We ran r²SCAN on the (10-10) Sc4Ni2ZnGa surface (R-3m, rhombohedral) (5.3 Å film) and found that its mean distance to the nearest neighbour is 2.601 Å, its distance between the film's outermost nuclei is 4.255 Å and its shortest distance between two atoms is 2.461 Å.
We ran HSE06 on the (110) CdZnS2 surface (Pmc21, orthorhombic) (10.2 Å film) and found that its mean distance to the nearest neighbour is 2.346 Å, its distance between the film's outermost nuclei is 8.364 Å and its shortest distance between two atoms is 2.221 Å.
We ran r²SCAN on the (100) AgIn2AsSe2 surface (I-4m2, tetragonal) (6.4 Å film) and found that its mean distance to the nearest neighbour is 2.599 Å, its distance between the film's outermost nuclei is 4.878 Å and its shortest distance between two atoms is 2.535 Å.
We ran r²SCAN on the (110) surface of Ti3Ru (P4/mmm) (8.6 Å film) and found that its mean distance to the nearest neighbour is 2.594 Å, its distance between the film's outermost nuclei is 6.397 Å and its shortest distance between two atoms is 2.543 Å.
When the (100) VPd5Au2 surface (I4/mmm, tetragonal) (5.9 Å film) is calculated with PBEsol, the mean distance to the nearest neighbour is 2.653 Å, the distance between the film's outermost nuclei is 4.105 Å and the shortest distance between two atoms is 2.528 Å.
We ran PBEsol on the (001) InMnI3 surface (C2/m, monoclinic) (10.6 Å film) (remark: not the ground state) and found that its mean distance to the nearest neighbour is 2.766 Å, its distance between the film's outermost nuclei is 8.467 Å and its shortest distance between two atoms is 2.602 Å.
When an isolated sheet of BiSb3Se4Te2 (Cm, monoclinic) (3 layers) is calculated with HSE06+D3, the mean distance to the nearest neighbour is 2.796 Å.
When the (100) UVC2 surface (Pnma, orthorhombic) (8.3 Å film) is calculated with PBEsol, the mean distance to the nearest neighbour is 2.052 Å, the distance between the film's outermost nuclei is 7.143 Å and the shortest distance between two atoms is 1.891 Å.
We ran r²SCAN on the (100) Ba2LaRh surface (P4/nmm, tetragonal) (12.3 Å film) and found that its mean distance to the nearest neighbour is 3.148 Å, its distance between the film's outermost nuclei is 10.97 Å and its shortest distance between two atoms is 2.668 Å.
We ran PBEsol on the (100) NbMn4P2 surface (P42/mnm, tetragonal) (6.7 Å film) (remark: doubtful) and found that its mean distance to the nearest neighbour is 2.338 Å, its distance between the film's outermost nuclei is 6.059 Å and its shortest distance between two atoms is 2.251 Å.
We ran r²SCAN on the (110) AuAgSb surface (F-43m, cubic) (9.1 Å film) and found that its mean distance to the nearest neighbour is 2.724 Å, its distance between the film's outermost nuclei is 7.501 Å and its shortest distance between two atoms is 2.669 Å.
When the (010) Al5P2As2Sb surface (Cm, monoclinic) (6.0 Å film) is calculated with HSE06, the mean distance to the nearest neighbour is 2.403 Å, the distance between the film's outermost nuclei is 4.862 Å and the shortest distance between two atoms is 2.318 Å.
We ran HSE06 on the (010) surface of MgPb4Se5 (C2/m) (8.4 Å film) and found that its mean distance to the nearest neighbour is 2.740 Å, its distance between the film's outermost nuclei is 6.887 Å and its shortest distance between two atoms is 2.597 Å.
We ran r²SCAN on the (11-20) Zr2TiN surface (P63/mmc, hexagonal) (4.8 Å film) and found that its mean distance to the nearest neighbour is 2.287 Å, its distance between the film's outermost nuclei is 3.144 Å and its shortest distance between two atoms is 2.087 Å.
We ran PBEsol on the (110) VNi2Al surface (P4/mmm, tetragonal) (9.3 Å film) and found that its mean distance to the nearest neighbour is 2.418 Å, its distance between the film's outermost nuclei is 7.952 Å and its shortest distance between two atoms is 2.337 Å.
When the (110) Sn4SeTe3 surface (P2/c, monoclinic) (11.1 Å film) is calculated with PBEsol, the mean distance to the nearest neighbour is 2.914 Å, the distance between the film's outermost nuclei is 9.842 Å and the shortest distance between two atoms is 2.750 Å.